{"compound": "platinum phosphide PtP", "space_group": "R-3m, No. 166", "system": "-4.5% biaxial strain in the (0001) plane, other dimensions held", "method": "optB88-vdW", "D(E) averaged from about 0.2 eV below to about 0.2 eV above EF [states/eV per atom]": 0.571, "average Fermi velocity [10⁵ m/s]": 5.530}
{"compound": "Sc3CoGa3Ge2", "space_group": "P-62m", "method": "r²SCAN+rVV10", "D(E) averaged from about 0.2 eV below to about 0.2 eV above EF [states/eV per atom]": 0.278}
{"compound": "permingeatite (Cu3SbSe4)", "system": "+1% uniaxial strain along [001]", "method": "DFT (PBEsol)", "D(E) averaged from about 0.2 eV below to about 0.2 eV above EF [states/eV per atom]": 0.332, "strain-induced change in total energy [meV atom⁻¹]": 0.200, "axial stress under uniaxial loading (tensile positive) [GPa]": 0.395}
{"compound": "titanium niobium molybdenum carbide Ti2NbMoC3", "space_group": "Cm, No. 8", "method": "TM", "D(E) averaged from about 0.2 eV below to about 0.2 eV above EF [states/eV per atom]": 0.413}
{"compound": "tungsten phosphide WP", "space_group": "Fm-3m, No. 225", "method": "hybrid DFT (HSE06)", "D(E) averaged from about 0.2 eV below to about 0.2 eV above EF [states/eV per atom]": 0.888, "average Fermi velocity [10⁵ m/s]": 6.181}
{"compound": "CdMn3Se2Te2", "space_group": "R3m, No. 160", "system": "at 0.5 GPa", "method": "DFT (LDA)", "remark": "not the ground state", "D(E) averaged from about 0.2 eV below to about 0.2 eV above EF [states/eV per atom]": 0.377, "spin polarization around the Fermi energy [%]": -74.84, "max. atomic spin moment ms [μB]": 4.751}
{"compound": "La2Pd4Al3Si", "space_group": "P-4m2", "system": "+2.4% biaxial strain in the (100) plane, other dimensions held", "method": "hybrid DFT (HSE06)", "remark": "doubtful", "D(E) averaged from about 0.2 eV below to about 0.2 eV above EF [states/eV per atom]": 0.484}
{"compound": "hafnium aluminum germanide HfAlGe", "space_group": "Cmcm, No. 63", "system": "-1.5% biaxial strain in the (001) plane", "method": "DFT (PBEsol)", "D(E) averaged from about 0.2 eV below to about 0.2 eV above EF [states/eV per atom]": 0.432, "strain-induced change in total energy [meV atom⁻¹]": 4.055, "average in-plane stress (σxx + σyy)/2 (tensile > 0) [GPa]": -2.329}